Calculated properties

* Si(110), with one H on each top Si atom, etch step (*Si)(*SiH)2Si(OCH3) + H2O(g) → (*Si)(*SiH)Si(OCH3)(OH) + *SiH2 (H2O breaking the Si-Si chain bond), 1.25 nm² cell: r2SCAN+rVV10 zero-point correction to the activation barrier (from the adsorbed state) -0.13 eV, zero-point correction to the transition-state energy (relative to the separated reactants) -0.07 eV, zero-point correction to the adsorption energy before reaction 0.06 eV, zero-point correction to the reaction energy (from the separated reactants to the product) 0.02 eV
* the reaction AlH(hfac)* → AlH* + hfac* on Cu(111), hfac: hexafluoroacetylacetonate: RPBE//rev-vdW-DF2 (remark: a much lower path may exist) activation barrier from the adsorbed reactant 3.44 eV
* α-quartz SiO2 in #154, S–vacancy complex (SO–VSi), charge +1, spin 1/2, about C1 symmetry, nucleus: S with 2 O at 1.57 to 1.59 Å, part of the defect and with the most spin: DFT-HSE06 (remark: this charge is never the stable one; the isotropic part lacks core polarization) isotropic ³³S hyperfine coupling a 104 MHz, axial ³³S hyperfine coupling b (A∥ = a + 2b) 68.0 MHz
* zinc-blende CdTe in F-43m, interstitial Pd: G₀W₀@r2SCAN + r2SCAN+rVV10 relaxation energies (remark: a lower state may be missing; spin-orbit coupling matters here, and is left out; less sure for a partly filled d or f shell; not converged with the cell's size; not checked against measurements) transition level above valence band (+1/0) 0.36 eV